{"formula": "zirconium silicate model compound Si(OH)3-OZr(OH)3 undergoing Si–O cleavage by OH⁻ in aqueous medium", "case": "3 further explicit waters, etchant at 1 mol/L, associative path", "xc": "ωB97M-V/SMD//B3LYP-D4", "remark": "this method missed its lab check; in ωB97M-V/SMD it lies below a neighboring minimum, so is no barrier from that side; includes the metal's uptake of water; the metal may hold too few waters; forms with a further bridge, which can be much lower, were left out", "Gibbs energy of the second transition state relative to the separated reactants (H transfer, 25 °C) [kJ/mol]": -7.0}